crystal, system, functional, remark, result
wurtzite ZnS with Ca on 41.7% of the cation sites, "stress-free, one quasi-random Zn28Ca20S48 cell, single domain", HSE06, "not checked against measurements; uncertain, as one strain is very soft", piezo coefficient d33 49.1 pm/V; piezo coefficient d31 -19.2 pm/V; piezo coefficient d15 -4.5 pm/V
wurtzite GaN with Sr on 25% of the cation sites and Ti on 25% of the cation sites, "stress-free, one quasi-random Ga24Sr12Ti12N48 cell, single domain", HSE06, the same calculation in r2SCAN+rVV10 missed its lab check, "piezo coefficient d33 8.7 pm/V; piezo coefficient d31 -3.5 pm/V; piezo coefficient d15 -3.8 pm/V; effective thin-film piezoelectric constant d33,f, clamped in plane, along c 5.36 pm/V"
wurtzite ZnS doped with 33.3% Ca on the cation sites, "unstressed single-domain crystal, disorder represented by a single Zn32Ca16S48 quasirandom cell", r2SCAN, "not checked against measurements; uncertain, as one strain is very soft", piezo coefficient d33 30.3 pm/V; piezo coefficient d31 -11.8 pm/V; piezo coefficient d15 -14.0 pm/V
polar orthorhombic (Pca21) Hf0.25Zr0.75O2 with Ti on 3.12% of the cation sites, "0 GPa, Zr24Hf7TiO64 quasirandom supercell, single configuration, single domain, 1-axis on the long axis, 3-axis on the polarization vector as defined from cubic fluorite", HSE06, not checked against measurements, "piezo coefficient d33 -2.0 pm/V; piezo coefficient d31 -6.6 pm/V; piezo coefficient d32 -2.5 pm/V; piezo coefficient d15 -5.8 pm/V; piezo coefficient d24 6.5 pm/V; effective thin-film piezoelectric constant d33,f, clamped in plane, along c -4.11 pm/V"
"Ba,Nb-codoped polar orthorhombic Hf0.5Zr0.5O2 (Pca2₁) with 6.25% Ba and 12.5% Nb on the cation sites", "0 GPa, Hf13Zr13Nb4Ba2O64 quasirandom supercell, single configuration, single domain, 1-axis on the long axis, 3-axis on the polarization vector as defined from cubic fluorite", PBEsol, not checked against measurements, "piezo coefficient d33 -1.8 pm/V; piezo coefficient d31 -5.3 pm/V; piezo coefficient d32 -4.4 pm/V; piezo coefficient d15 -4.5 pm/V; piezo coefficient d24 8.5 pm/V; effective thin-film piezoelectric constant d33,f, clamped in plane, along c -4.89 pm/V"
polar orthorhombic (Pca21) HfO2 with Ga on 9.38% of the cation sites and V on 9.38% of the cation sites, "stress-free, one quasi-random Hf26Ga3V3O64 cell, single domain, axis 1 the long one and 3 along the polarization as counted from fluorite", r2SCAN+rVV10, "not checked against measurements; uncertain, as one strain is very soft; functionals disagree widely", piezo coefficient d33 -1.0 pm/V
orthorhombic Pca2_1 HfO2:Sr (3.12% of cation sites) with compensating vacancies on 1.56% and additional uncompensated vacancies on 1.56% of the O sites, "0 GPa, Hf31SrO62 quasirandom supercell, single configuration, single domain, 1-axis on the long axis, 3-axis on the polarization vector as defined from cubic fluorite", LDA, not checked against measurements, "piezo coefficient d33 -3.1 pm/V; piezo coefficient d31 -0.6 pm/V; piezo coefficient d32 -2.2 pm/V; piezo coefficient d15 -1.1 pm/V; piezo coefficient d24 7.6 pm/V; effective thin-film piezoelectric constant d33,f, clamped in plane, along c -4.15 pm/V"
polar orthorhombic HfO2 (No. 29) with 3.12% of the anions replaced by C and 3.12% of the O sites vacant to balance charge, "zero stress, Hf32C2O60 supercell, single domain, axis 1 ∥ long axis, axis 3 ∥ P (fluorite reference)", r2SCAN, not checked against measurements, "piezo coefficient d33 -1.5 pm/V; piezo coefficient d31 -3.1 pm/V; piezo coefficient d32 -1.1 pm/V; piezo coefficient d15 -1.0 pm/V; piezo coefficient d24 8.2 pm/V; effective thin-film piezoelectric constant d33,f, clamped in plane, along c -2.77 pm/V"
Gd-substituted polar orthorhombic Hf0.75Zr0.25O2 with Gd on 12.5% of cation sites and 3.12% of the O sites vacant to compensate it, "0 GPa, Hf21Zr7Gd4O62 quasirandom supercell, single configuration, single domain, 1-axis on the long axis, 3-axis on the polarization vector as defined from cubic fluorite", HSE06, not checked against measurements, "piezo coefficient d33 -0.7 pm/V; piezo coefficient d31 -0.1 pm/V; piezo coefficient d32 -2.4 pm/V; piezo coefficient d15 1.7 pm/V; piezo coefficient d24 7.7 pm/V; effective thin-film piezoelectric constant d33,f, clamped in plane, along c -1.56 pm/V"
"Ge,Ti-codoped polar orthorhombic ZrO2 (Pca2₁) with 6.25% Ge and 6.25% Ti on the cation sites", "0 GPa, Zr28Ge2Ti2O64 quasirandom supercell, single configuration, single domain, 1-axis on the long axis, 3-axis on the polarization vector as defined from cubic fluorite", r2SCAN+rVV10, "not checked against measurements; the polar phase is strongly distorted; uncertain, as one strain is very soft", piezo coefficient d33 -4.9 pm/V; piezo coefficient d31 -5.1 pm/V; piezo coefficient d32 -2.1 pm/V; piezo coefficient d15 -8.5 pm/V; piezo coefficient d24 18.9 pm/V
"Ca,Nb-codoped polar orthorhombic HfO2 (Pca2₁) with 6.25% Ca and 12.5% Nb on the cation sites", "0 GPa, Hf26Nb4Ca2O64 quasirandom supercell, single configuration, single domain, 1-axis on the long axis, 3-axis on the polarization vector as defined from cubic fluorite", r2SCAN, not checked against measurements; linear only in small strains, "piezo coefficient d33 -1.6 pm/V; piezo coefficient d31 -5.3 pm/V; piezo coefficient d32 -1.9 pm/V; piezo coefficient d15 -2.4 pm/V; piezo coefficient d24 16.0 pm/V; effective thin-film piezoelectric constant d33,f, clamped in plane, along c -3.67 pm/V"
orthorhombic Pca2_1 HfO2:Mg (3.12% of cation sites) with compensating vacancies on 1.56% and additional uncompensated vacancies on 1.56% of the O sites, "0 GPa, Hf31MgO62 quasirandom supercell, single configuration, single domain, 1-axis on the long axis, 3-axis on the polarization vector as defined from cubic fluorite", HSE06, not checked against measurements, "piezo coefficient d33 -1.7 pm/V; piezo coefficient d31 -3.5 pm/V; piezo coefficient d32 -1.5 pm/V; piezo coefficient d15 -3.5 pm/V; piezo coefficient d24 6.0 pm/V; effective thin-film piezoelectric constant d33,f, clamped in plane, along c -3.12 pm/V"
polar Pca2₁ Hf0.5Zr0.5O2 with cation-site La and anion-site H fractions of 6.25% and 3.12% respectively, "0 GPa, Hf15Zr15La2O62H2 quasirandom supercell, single configuration, single domain, 1-axis on the long axis, 3-axis on the polarization vector as defined from cubic fluorite", PBEsol, not checked against measurements, "piezo coefficient d33 -2.6 pm/V; piezo coefficient d31 -2.6 pm/V; piezo coefficient d32 -2.3 pm/V; piezo coefficient d15 -3.0 pm/V; piezo coefficient d24 7.6 pm/V; effective thin-film piezoelectric constant d33,f, clamped in plane, along c -4.26 pm/V"
"Sc,Mo-codoped polar orthorhombic Hf0.5Zr0.5O2 (Pca2₁) with 12.5% Sc and 6.25% Mo on the cation sites", "0 GPa, Hf13Zr13Sc4Mo2O64 quasirandom supercell, single configuration, single domain, 1-axis on the long axis, 3-axis on the polarization vector as defined from cubic fluorite", r2SCAN+rVV10, not checked against measurements, "piezo coefficient d33 -2.8 pm/V; piezo coefficient d31 -5.7 pm/V; piezo coefficient d32 -2.6 pm/V; piezo coefficient d15 -5.5 pm/V; piezo coefficient d24 7.6 pm/V; effective thin-film piezoelectric constant d33,f, clamped in plane, along c -4.93 pm/V"
"Ge,Ce-codoped polar orthorhombic Hf0.5Zr0.5O2 (Pca2₁) with 3.12% Ge and 3.12% Ce on the cation sites", "0 GPa, Hf15Zr15GeCeO64 quasirandom supercell, single configuration, single domain, 1-axis on the long axis, 3-axis on the polarization vector as defined from cubic fluorite", HSE06, not checked against measurements, "piezo coefficient d33 -1.8 pm/V; piezo coefficient d31 -5.4 pm/V; piezo coefficient d32 -1.8 pm/V; piezo coefficient d15 -5.0 pm/V; piezo coefficient d24 7.8 pm/V; effective thin-film piezoelectric constant d33,f, clamped in plane, along c -3.68 pm/V"
polar orthorhombic HfO2 (No. 29) with 1.56% of the anions replaced by C and 1.56% of the O sites vacant to balance charge, "zero stress, Hf32CO62 supercell, single domain, axis 1 ∥ long axis, axis 3 ∥ P (fluorite reference)", PBEsol, not checked against measurements, "piezo coefficient d33 -1.3 pm/V; piezo coefficient d31 -2.6 pm/V; piezo coefficient d32 -1.5 pm/V; piezo coefficient d15 -1.9 pm/V; piezo coefficient d24 9.1 pm/V; effective thin-film piezoelectric constant d33,f, clamped in plane, along c -2.57 pm/V"
polar orthorhombic (Pca21) HfO2 with Y on 3.12% of the cation sites and P on 3.12% of the cation sites, "stress-free, one quasi-random Hf30YPO64 cell, single domain, axis 1 the long one and 3 along the polarization as counted from fluorite", HSE06, not checked against measurements, "piezo coefficient d33 -1.1 pm/V; piezo coefficient d31 -5.3 pm/V; piezo coefficient d32 -1.9 pm/V; piezo coefficient d15 -3.9 pm/V; piezo coefficient d24 5.7 pm/V; effective thin-film piezoelectric constant d33,f, clamped in plane, along c -3.16 pm/V"
wurtzite ZnS with Cd on 16.7% of the cation sites, "stress-free, one quasi-random Zn40Cd8S48 cell, single domain", HSE06, not checked against measurements, "piezo coefficient d33 2.6 pm/V; piezo coefficient d31 -1.5 pm/V; piezo coefficient d15 -4.2 pm/V; effective thin-film piezoelectric constant d33,f, clamped in plane, along c 1.56 pm/V"
"wurtzite ZnO doped with Ga (12.5% of cation sites), charge-compensated by cation vacancies (6.25% of cation sites)", "unstressed single-domain crystal, disorder represented by a single Zn39Ga6O48 quasirandom cell", r2SCAN+rVV10, this method missed its lab check, "piezo coefficient d33 14.7 pm/V; piezo coefficient d31 -6.4 pm/V; piezo coefficient d15 -13.0 pm/V; effective thin-film piezoelectric constant d33,f, clamped in plane, along c 7.95 pm/V"
polar orthorhombic (Pca21) Hf0.75Zr0.25O2 with Si on 6.25% of the cation sites, "0 GPa, Hf23Zr7Si2O64 quasirandom supercell, single configuration, single domain, 1-axis on the long axis, 3-axis on the polarization vector as defined from cubic fluorite", LDA, "not checked against measurements; uncertain, as one strain is very soft", piezo coefficient d33 -3.2 pm/V; piezo coefficient d31 -4.1 pm/V; piezo coefficient d32 -1.6 pm/V; piezo coefficient d15 -7.5 pm/V; piezo coefficient d24 13.5 pm/V
wurtzite GaN with 25% Zn and 25% Ge on the cation sublattice, "unstressed single-domain crystal, disorder represented by a single Ga24Zn12Ge12N48 quasirandom cell", HSE06, the same calculation in r2SCAN+rVV10 missed its lab check, "piezo coefficient d33 2.4 pm/V; piezo coefficient d31 -1.3 pm/V; piezo coefficient d15 -2.9 pm/V; effective thin-film piezoelectric constant d33,f, clamped in plane, along c 1.80 pm/V"
"wurtzite ZnO doped with Sc (8.33% of cation sites), charge-compensated by cation vacancies (4.17% of cation sites)", "unstressed single-domain crystal, disorder represented by a single Zn42Sc4O48 quasirandom cell", PBEsol, the same calculation in r2SCAN+rVV10 missed its lab check; functionals disagree widely, "piezo coefficient d33 52.0 pm/V; effective thin-film piezoelectric constant d33,f, clamped in plane, along c 26.20 pm/V"